Simulation summary

1. SnGeSi4N8 [Pm], under biaxial strain of -0.5% in the (001) plane: DFT-PBE longest Ge–X distance (X = first-shell neighbor) 1.897 angstrom, strain component in the direction normal to (001) 0.381 %
2. Ge4SSe3 [P21], -2.4% strain applied along the [010] axis: rev-vdW-DF2 longest Ge–X distance (X = first-shell neighbor) 2.631 angstrom, mean transverse normal strain 0.746 %
3. Ni2GeSi [Pmn21]: DFT-PBE longest Ge–X distance (X = first-shell neighbor) 2.782 angstrom
4. GeSi2O6 [C2], under biaxial strain of +2.4% in the (001) plane: DFT-PBEsol longest Ge–X distance (X = first-shell neighbor) 1.742 angstrom, strain component in the direction normal to (001) -0.769 %
5. Ni4SiGe3 [Pm], +1% strain applied along the [100] axis: DFT-PBE longest Ge–X distance (X = first-shell neighbor) 2.846 angstrom, mean transverse normal strain -0.350 %
6. Ge2SiN4 [P21/m], under biaxial strain of -0.8% in the (010) plane: DFT-PBE longest Ge–X distance (X = first-shell neighbor) 1.868 angstrom, strain component in the direction normal to (010) 0.378 %
7. GeSi3 [Pmc21]: DFT-r2SCAN longest Ge–X distance (X = first-shell neighbor) 2.412 angstrom
8. Pt5NiGe3Si [Amm2], -3% strain applied along the [100] axis: DFT-PBEsol longest Ge–X distance (X = first-shell neighbor) 2.649 angstrom, mean transverse normal strain 1.405 %
9. Ge2NF [Aem2]: rev-vdW-DF2 longest Ge–X distance (X = first-shell neighbor) 2.062 angstrom
10. orthorhombic germanium monosulfide, under biaxial strain of +1.2% in the (100) plane: rev-vdW-DF2 longest Ge–X distance (X = first-shell neighbor) 2.478 angstrom, strain component in the direction normal to (100) -0.506 %
11. W2MoGeSi5 [Cm], +3% strain applied along the [001] axis: DFT-PBE longest Ge–X distance (X = first-shell neighbor) 2.718 angstrom, mean transverse normal strain -0.570 %
12. Na2MgGeO4 [C2/m], under biaxial strain of +1.5% in the (001) plane: DFT-PBEsol longest Ge–X distance (X = first-shell neighbor) 2.014 angstrom, strain component in the direction normal to (001) -0.618 %
13. SnGe3HfSiN8 [Pm], -0.75% uniaxial strain along [100]: DFT-PBE longest Ge–X distance (X = first-shell neighbor) 1.934 angstrom, mean transverse normal strain 0.237 %
14. Sn3Ge2 [P4/mbm], -0.5% strain applied along the [110] axis: DFT-r2SCAN (remark: doubtful) longest Ge–X distance (X = first-shell neighbor) 3.291 angstrom
15. RuNi3Ge2Si2 [Pm], under biaxial strain of -1% in the (001) plane: DFT-PBEsol longest Ge–X distance (X = first-shell neighbor) 2.687 angstrom, strain component in the direction normal to (001) 0.958 %
16. GeSi5 [Imm2], under 6 GPa pressure: DFT-PBEsol longest Ge–X distance (X = first-shell neighbor) 2.352 angstrom, relative volume variation -5.718 %
17. SnSiGe2 [Pmm2]: DFT-PBE longest Ge–X distance (X = first-shell neighbor) 2.646 angstrom
18. orthorhombic dicalcium germanide, under biaxial strain of -1% in the (001) plane: DFT-r2SCAN longest Ge–X distance (X = first-shell neighbor) 3.554 angstrom, strain component in the direction normal to (001) 0.698 %
19. Pt3GeSi [Cmcm]: DFT-r2SCAN longest Ge–X distance (X = first-shell neighbor) 2.572 angstrom
20. GeSiO4 [P21], under biaxial strain of +0.8% in the (001) plane: DFT-PBEsol longest Ge–X distance (X = first-shell neighbor) 1.755 angstrom, strain component in the direction normal to (001) -0.040 %
21. VW3Ge2Si6 [Cm], under biaxial strain of -1% in the (100) plane: DFT-PBEsol longest Ge–X distance (X = first-shell neighbor) 2.676 angstrom, strain component in the direction normal to (100) 0.423 %
22. Ge3Si3N8 [Pm], under biaxial strain of +2% in the (100) plane: DFT-PBE longest Ge–X distance (X = first-shell neighbor) 1.893 angstrom, strain component in the direction normal to (100) -1.594 %
23. Pd2Ni2SiGe3 [Pm], under biaxial strain of +3.6% in the (001) plane: DFT-PBE longest Ge–X distance (X = first-shell neighbor) 2.894 angstrom, strain component in the direction normal to (001) -4.206 %
24. SiGe [Cm], under biaxial strain of +2.4% in the (001) plane: DFT-PBEsol longest Ge–X distance (X = first-shell neighbor) 2.494 angstrom, strain component in the direction normal to (001) -1.476 %